Simulation summary

Compound  Space group  Case  Method  Result
ScPt2Sn2  P63/mmc  -  r2SCAN meta-GGA  ρ_calc 10.49 g/cm^3; cohesive energy of the solid 5.23 eV per atom; N(E_F) 0.532 per eV per atom
Ba2MnFeO5  Pma2  -  r2SCAN meta-GGA  maximum local magnetic moment 3.48 μ_B; μ_0M_s 0.00 T; magnetic energy difference ΔE = E_other − E_FM (lowest-energy other order) -192 meV per magnetic atom
Mn₂SnS₄  No. 65  transition: Néel  r2SCAN fit to orders, mean field  mean-field Néel temperature T_N from energy mapping 304 K
HgAl2S4  I-4  -  HSE06 hybrid DFT  computed minimum direct energy gap 3.23 eV
Sr2MnOsO6  I4/m  -  r2SCAN meta-GGA  formation energy per atom -2.33 eV per atom
NaMnO₂ (sodium manganese(III) oxide)  No. 65  -  r2SCAN meta-GGA  formation energy per atom -2.04 eV per atom
TlIn₃S₅  No. 12  -  HSE06 hybrid DFT  computed band gap 2.54 eV
KMn2Cd2P3  R-3m  -  r2SCAN+rVV10  total magnetic moment per atom 0.00 μB/atom
Li3Be2B4  C2/m  -  DFT (PBE)  bulk modulus K 66 GPa
NaCr2O4  C2/m  -  DFT (PBE)  maximum local magnetic moment 1.95 μ_B; μ_0M_s 0.00 T; magnitude of the spin polarization at the Fermi level 0.0 %; magnetic energy difference ΔE = E_other − E_FM (lowest-energy other order) -20 meV per magnetic atom
Rb₂CrCl₅  No. 123  -  r2SCAN+U  ρ_calc 2.74 g/cm^3; decomposition energy ΔE_d (compound minus competing phases) 27 meV per atom
Ba₂CeTaO₆  No. 225  -  r2SCAN meta-GGA  maximum local magnetic moment 0.91 μ_B; μ_0M_s 0.07 T; magnetic energy difference ΔE = E_other − E_FM (lowest-energy other order) 0.0 meV per magnetic atom
UOs₂Si₂  No. 139  spin polarization neglected  r2SCAN meta-GGA  ρ_calc 13.74 g/cm^3; cohesive energy of the solid 6.78 eV per atom; N(E_F) 0.549 per eV per atom
Na₂SnSeS₂  No. 9  -  HSE06 hybrid DFT  computed band gap 2.51 eV
CdXe2Br2  P-3m1  -  rev-vdW-DF2  ρ_calc 4.55 g/cm^3
Hf₅Ir₁₁Pd₂Pt₂  No. 123  -  r2SCAN meta-GGA  decomposition energy ΔE_d (compound minus competing phases) -2 meV per atom